DFT results

Compound; Symmetry; System; Method; Remark; Result
(100)-oriented lutetium scandium oxide surface; Pnma, orthorhombic; 8.4 Å thick film; r²SCAN+rVV10; -; electron affinity 2.6 eV
MoPtNi2; Pnma, orthorhombic; -; r2SCAN; -; DOS near EF (about ±0.4 eV) 0.747 states/eV per atom
CrAl3; -; (0001)-oriented slab, thickness ~9 Å, Ga replacing the outermost Al atoms; HSE06; -; calculated band gap 0.0 eV
(100)-oriented Ni4Cu3Zn surface; I4/mmm, tetragonal; 4.0 Å thick film; PBEsol; -; net magnetic moment μ 0.2 Bohr magnetons per atom
CoCu2Al2; I4mm, tetragonal; -; PBEsol; without LO-TO splitting; top zone-centre optical mode 334 cm-1
Y4Rh3Pd; P4/mmm, tetragonal; neutral rhodium on the palladium site, 32 atoms per supercell; rev-vdW-DF2; -; DOS near EF (about ±0.4 eV) 0.521 states/eV per atom
LaScRhSi2; I-4m2; (100) surface, 6.2 Å film; HISS; -; calculated band gap 0.0 eV
Mg2CdZn2S5; I-4m2; Sb substituting for S (next to 2 Cd and 2 Mg), 1 in 25; PBEsol; -; "total magnetic moment per cell 1 μ_B; highest spin moment of any atom 0.280 μ_B"
Sb2SeTe2; P2_1/m, monoclinic; 2D slab, 1 layer thick; rVV10; -; valence band maximum below the vacuum level 5.4 eV
ordered Ta0.5Nb0.5Al; P4/mmm, tetragonal; -; PBEsol; -; DOS near EF (about ±0.4 eV) 0.485 states/eV per atom
(11-20)-oriented MgTi3O6 surface; R-3, rhombohedral; 7.7 Å thick film; r²SCAN+rVV10; -; electron affinity 3.9 eV
Pd3Ni3GeSi5; P4mm, tetragonal; neutral oxygen at an interstitial site, 48-atom cell, μi = μi(pure element); r2SCAN; -; defect formation energy 0.4 eV
Zr3S2Se4; P3m1, trigonal; bromine atom occupying a selenium lattice site (site 4 of 4), on 1 of 16 sublattice sites; r²SCAN+D3(BJ); -; substitutional energy -0.2 eV
Fr3TeSe; P3; neutral Te vacancy (site 2 of 2), 30-atom cell; r2SCAN; -; "mean outward NN displacement Δr around the defect 0.121 Å; maximum atomic displacement in the host lattice 0.178 Å"
(100)-oriented Ti2BN surface; Cmcm, orthorhombic; 4.7 Å thick film; HSE12s; -; E_vac − EF 3.7 eV
HgGaTeI; -; neutral gallium on the tellurium site in a sheet, 36 atoms per supercell; r²SCAN+D4; -; "total magnetic moment per cell 1 μ_B; highest spin moment of any atom 0.128 μ_B"
ordered HgS0.25Se0.5Te0.25; P1, triclinic; neutral mercury vacancy (next to 1 S, 1 Se and 2 Te), 32-atom cell, μi = μi(pure element); PBEsol; -; defect formation energy 1.6 eV
ZrBr2Cl; Amm2, orthorhombic; neutral chlorine vacancy, 32-atom cell, μi = μi(pure element); HSE06+D3(BJ); doubtful: it includes the strain energy of another functional's geometry; defect formation energy 4.7 eV
Ba4GeBr4; C2/m, monoclinic; -; r2SCAN; doubtful; harmonic average of the effective mass of holes over crystal directions 0.948 mₑ
ordered MgS0.5Te0.5; R3m, rhombohedral; neutral magnesium vacancy (next to 1 S and 3 Te), 64-atom cell, μi = μi(pure element); MACE-MPA-0 (machine-learned potential); -; defect formation energy 2.7 eV
BaNiO2; Cmcm, orthorhombic; gold atom occupying a nickel lattice site, on 1 of 8 sublattice sites; SOGGA; -; "total magnetic moment per cell 1 μ_B; highest spin moment of any atom 0.158 μ_B"
Ca3Cu3As2Sb; P-62m; -; HSE06; -; calculated band gap 0.3 eV
(100)-oriented ordered Ta0.75Nb0.25P surface; Imm2, orthorhombic; 4.9 Å thick film; PBEsol; -; E_vac − EF 4.4 eV
WCo2Pt; I-4m2; (100) surface, 9.1 Å film; r2SCAN; -; specific surface energy 2.9 J/m2
ordered Cs0.5K1.5MgPb; Pm, monoclinic; -; AM05; doubtful: it includes the strain energy of another functional's geometry; ΔHf -0.1 eV per atom
VWN2; P3m1; Ti substituting for V (site 3 of 3), 1 in 12; r²SCAN+rVV10; -; DOS near EF (about ±0.4 eV) 0.401 states/eV per atom
(11-20)-oriented CoPdSi4 surface; R-3m, rhombohedral; 5.8 Å thick film; r2SCAN; doubtful: the cell's symmetry or starting geometry may have kept it from a lower structure; E_vac − EF 4.9 eV
CaLa5S8; I-4; neutral S interstitial, 28-atom cell; r2SCAN; -; DOS near EF (about ±0.4 eV) 0.030 states/eV per atom
Rb2HOBr; P21/m; (100) surface, 13.1 Å film; PET-OMat-S (machine-learned potential); -; specific surface energy 0.2 J/m2
(100)-oriented RbK2OsO4 surface; I-4m2, tetragonal; 15.8 Å thick film; WC; -; highest spin moment of any atom 0.663 μ_B
wurtzite ZnS; P63mc; V substituting for Zn, 1 in 24; r²SCAN+D3(BJ); doubtful: the run may have ended in a false, metastable or unconverged electronic or spin state; substitutional energy 1.0 eV
Ti3Ir2CuGaAl2; Amm2; -; PBEsol; -; mean atomic volume 15 Å3/atom